Computed values

a-InGaZnO4, one Kr atom | PBE0-D3(BJ) on r²SCAN+rVV10 geometries (remark: not checked against measurements; a learned potential made the glass; in some cells a lower path may be missing, or the gas only turns or shifts at the saddle, or one of the path's saddles is unconfirmed, so the barrier may be too low, or the energy may include a settling of the glass) | median diffusion barrier over 5 cells (highest point on the lowest-barrier path through the glass, relative to the lowest-energy site): 2.85 eV
rhombohedral BaTiO3 (space group R3m), Sb on Ba's site | HSE06 hybrid DFT (remark: this charge state isn't settled) | nearest-neighbour distance dNN of Sb (neighbour: O), charge +3: 1.93 Å | Sb displacement from the ideal lattice site, charge state +3: 0.99 Å | nearest-neighbour distance dNN of Sb (neighbour: O), charge +1: 2.11 Å | Sb displacement from the ideal lattice site, charge state +1: 0.77 Å
an O vacancy near the interface of Hf0.5Zr0.5O2/SiO2 on Si(001), 2.7 Å into the amorphous Hf0.5Zr0.5O2 from interface 2, the first interface of SiO2 with Hf0.5Zr0.5O2, at a site bonded to 1 Hf + 2 Zr | HISS (remark: one site in one model; a metastable level in HSE06; the same calculation in HSE06 missed its lab check) | defect level (+1/0) above EV of silicon: 1.02 eV
Fe (space group #229), interstitial Cl (Cl_{i}), ferromagnetic state, another low-lying configuration, 5-fold Fe-coordinated Cl, offset by 1.47 Å from the nearest ideal Fe position | RPBE (remark: rough, from a coarse k-mesh) | V_rel: 23.8 Å3
SiGe (F-43m) with S on 6.25% of the Si sites (1.5×10²¹ cm⁻³), ordered alloy, periodic array of neutral dopants, at the undoped r2SCAN lattice, site symmetry -43m, no spin-orbit coupling | r2SCAN meta-GGA (remark: not checked against measurements; another form is close in energy, and other methods may prefer it; its carriers are neither clearly free nor bound) | computed average energy of the dopant-induced band in the gap above Ev: 0.79 eV | computed offset from the valence band maximum to the bottom of the in-gap dopant band: 0.24 eV | computed energy above the VBM of the top of the impurity band in the bandgap: 1.00 eV | electron filling of the in-gap dopant band: 97 % | S character of the in-gap impurity band: 13 % | weight of the in-gap impurity band on the neighbors of S: 42 %
reaction NH3(a) + F(a) → NH2(a) + HF(a) on Al-terminated (110) D0₂₃-ZrAl3 | optB88-vdW//rev-vdW-DF2 (remark: not checked against measurements) | reaction energy at infinite separation of the adsorbed species: 1.05 eV
O_i near the SiO2/GaN(1-100) interface, 0.7 Å into the amorphous SiO2 from interface 1, bonded to 2 Ga + 1 Si at charge +2, bonded to 1 Ga + 1 Si at charge -2, Fermi level at the VBM of GaN, against O2 molecules | HSE06 hybrid DFT (remark: one site in one model; not checked against measurements) | formation energy of the defect with charge q = 0: 0.21 eV | formation energy of the defect with charge q = -1: 3.32 eV | formation energy of the defect with charge q = -2: 6.37 eV
polar orthorhombic (Pca21) HfO2 with Al on 6.25% of the cation sites and H on 3.12% of the anion sites, stress-free, one quasi-random Hf30Al2O62H2 cell, single domain, axis 1 the long one and 3 along the polarization as counted from fluorite | HSE06 hybrid DFT (remark: not checked against measurements) | elastic stiffness coefficient c44 (Voigt notation): 97 GPa | elastic stiffness coefficient c55 (Voigt notation): 74 GPa | elastic stiffness coefficient c66 (Voigt notation): 120 GPa
reaction Ni(Me-amd)* → Ni* + Me-amd* on Si-terminated NiSi2(111) precovered with 5.2 Cl per nm², 1.15 nm² cell, Me-amd: N,N'-dimethylacetamidinate | harmonic transition-state theory on RPBE//rev-vdW-DF2 | base-10 logarithm of the forward reaction rate constant in s⁻¹ at 200 °C: -5.2 | base-10 logarithm of the forward reaction rate constant in s⁻¹ at 300 °C: -2.1 | base-10 logarithm of the forward reaction rate constant in s⁻¹ at 400 °C: 0.1 | log10 kb (s⁻¹ per site, unit coverages) at 300 °C: -2.4
3C-SiC (space group F-43m), Mo on Si's site, net spin 1 μB at charge +1 and 2 μB at charge 0 | r2SCAN meta-GGA | ΔQ (+1/0): 0.56 amu^½ Å | maximum atomic displacement between charge states +1 and 0: 0.05 Å
amorphous In-Ga-Zn-O (In:Ga:Zn = 3:2:1), O atom (bonded to 2 In, 1 Ga and 1 Zn; 2.76 Å from the defect) at an O vacancy holding one H (charge -1; as H on metal; the missing O was bonded to 1 In, 1 Ga and 1 Zn; nearest metals In at 1.9 Å, Ga at 2.0 Å, Zn at 2.4 Å, In at 2.5 Å and Ga at 3.0 Å) | LAK on r²SCAN geometries (remark: such values missed their lab check; a learned potential made the glass; it may ionize in a larger cell; metals trap two of the electrons, and in HSE06 such forms are almost never as stable as charge +1; includes a lasting rearrangement of the glass) | ¹⁷O QCC (C_Q): -2.86 MHz
rutile SnO2 (space group P42/mnm), N on O's site next to N on O's site, charge +2, spin 1, about C1 symmetry, nucleus: Sn with 6 O at 2.04 to 2.07 Å, 4.58 Å from the atom with the most spin | PBEsol on HSE06 geometries | local spin population from Voronoi analysis: 0.000 electrons
periclase (MgO), vacancy on the O sublattice neighboring a Na substitutional on Mg (V_{O}–Na_{Mg}), charge 0, spin 1/2, about C4v symmetry, nucleus: Mg with 5 O at 2.02 to 2.10 Å, 3.13 Å from the atom with the most spin, mean of 4 alike | r²SCAN on HSE06 geometries (remark: the isotropic part lacks core polarization) | isotropic hyperfine constant a(²⁵Mg): -11.7 MHz | ²⁵Mg axial hyperfine parameter b (A∥ = a + 2b): -1.48 MHz
1 ML H(fcc)/Ru(0001), Hf atom (in C12H33HfN4, which has no bond to the surface; bonded to 4 N) of reacted Hf(NEtMe)4 (turned into C12H33HfN4 (with H from the slab, with no bond to the surface)), coverage = 0.63/nm2 | RPBE ΔSCF on r²SCAN+rVV10 geometries (remark: not checked against measurements; other products may be lower; a charge-transfer final state, so the main line may lie higher; less sure for a transition metal in a compound) | core-level Hf 4f7/2 binding-energy shift (relative to Hf bonded to 4 N in gaseous Hf(NEtMe)4, after adding the adsorbate-free surface's work function): 1.01 eV
w-AlN, vacancy on the Al sublattice neighboring a Ga substitutional on Al (V_{Al}–Ga_{Al}), charge 0, spin 3/2, about Cs symmetry, nucleus: Al with 4 N at 1.86 to 1.89 Å, 3.76 Å from the atom with the most spin, mean of 2 alike | DD-PBE0 on HSE06 geometries (remark: the isotropic part lacks core polarization) | ²⁷Al isotropic hyperfine coupling constant: -8.20 MHz | axial part b of the aluminum-27 hyperfine interaction (A∥ = A_iso + 2b): 0.44 MHz
the gas-phase ligand exchange MoBr4 + SiH2I2 → MoBr3I + SiH2BrI | ωB97M-V//ωB97X-D3(BJ) | Eckart tunneling coefficient of the highest-lying transition state at 100 °C: 1 | Eckart tunneling coefficient of the highest-lying transition state at 200 °C: 1 | Eckart tunneling coefficient of the highest-lying transition state at 300 °C: 1 | Eckart tunneling coefficient of the highest-lying transition state at 400 °C: 1
pristine tetragonal W2N (001), isostructural with β-Mo2N, ordered monolayer of the carboxylic acid C19H38O2 (R-COOH → RCOO* + ½ H2, R = octadecyl), surface density 5.46 molecules per nm², 1 in each cell | BEEF-vdW on rev-vdW-DF2 geometries (remark: not checked against measurements; the uncoated surface has a lower, rebuilt form) | reaction energy per molecule relative to the uncoated surface and gas-phase molecules (negative = favorable): -3.45 eV
clean InAs(111)B-2×2, reaction HCl(g) → Cl* + H* (dissociative adsorption) at two atoms of one trimer (bare As and bare As), 1.92 nm² cell | r²SCAN+rVV10 (remark: not checked against measurements) | reactant adsorption energy (negative if bound): -0.29 eV | energy of reaction, from isolated reactants to product: 0.94 eV | energy of the product at the best site found, relative to the separated reactants: 0.94 eV
gas-phase reaction Sr(C5Me5)2 → Sr(C5Me5) + C5Me5 | a collision-limit estimate on r²SCAN-D4//PBE0-D3(BJ) (remark: not checked against measurements) | upper bound on log10(k∞/s⁻¹) at 200 °C: -14.3 | upper bound on log10(k∞/s⁻¹) at 300 °C: -8.4 | upper bound on log10(k∞/s⁻¹) at 400 °C: -4.3
H/Ge(111) at a coverage of one H on every top-layer Ge atom, etch step (*Ge)GeH2Cl + HF(g) → *GeH + GeH2ClF(g) (HF breaking the last Ge-Ge back bond), 1.25 nm² slab model | HSE06-D3(BJ)//r²SCAN+rVV10 (remark: its k-points omit Γ, so the gap may be too wide) | computed band gap of the thin slab before the reaction step, including surface states: 1.82 eV | highest occupied level of the slab relative to the vacuum level before reaction: -5.11 eV | lowest unoccupied orbital energy of the initial slab on the absolute vacuum scale: -3.29 eV | computed band gap of the thin slab at the transition state, including surface states: 1.82 eV | computed E_LUMO − E_HOMO of the reacted thin slab (surface states counted, any gas product removed): 1.82 eV | highest occupied energy level of the slab relative to vacuum after the reaction step and removal of any gaseous product: -4.86 eV
a shorted capacitor of tetragonal (P4mm) PbZr0.5Ti0.5O3 (001) between Au(001) electrodes, 17 cation planes thick, ending in PbO, ordered alloy, fcc Au strained to fit the film, abrupt single-domain model | PBEsol with a finer k-mesh on r²SCAN+rVV10 geometries (remark: the same calculation in HSE06 missed its lab check) | conduction-band offset from the electrode Fermi level (P away from the interface): 1.84 eV | n-type Schottky barrier with polarisation pointing towards the interface: 0.77 eV | depth of the valence-band maximum below the electrode Fermi level (P away from the interface): 0.57 eV | hole barrier height for polarization directed toward the interface: 1.65 eV
HfO4Zr (space group #7), N substitutional on O neighboring an Al substitutional on Hf (N_{O}–Al_{Hf}), polar orthorhombic phase, Hf and Zr in alternate (001) planes, charge +1, spin 1/2, on the O site with 2 Hf and 1 Zr at a mean 2.11 Å, about C1 symmetry, nucleus: O with 1 Al at 1.92 Å and 2 Zr at 2.05 to 2.14 Å, 2.66 Å from the atom with the most spin | r²SCAN on HSE06 geometries (remark: in a test radical the isotropic part was over 25% off the all-electron value) | ¹⁷O hyperfine coupling (Axx + Ayy + Azz)/3: -6.76 MHz | electron–nuclear dipolar coupling constant T for ¹⁷O (A∥ = A_iso + 2T): -3.69 MHz
MoB (space group I41/amd) | r²SCAN+SOC + Boltzmann transport (remark: the same calculation in r2SCAN missed its lab check) | ρph along the a axis at 373 K: 16.7 μΩ-cm | electrical resistivity due to phonon scattering at 373 K, current along c: 22.7 μΩ-cm | average electrical resistivity over crystal directions at 373 K, phonon scattering only: 18.3 μΩ-cm
the gas-phase dissociative electron attachment e⁻ + SeCl(OSiMe3) → Se(OSiMe3) + Cl⁻ | r²SCAN-D4//ωB97X-D3(BJ) (remark: not checked against measurements) | thermodynamic threshold (T = 0 K): -0.88 eV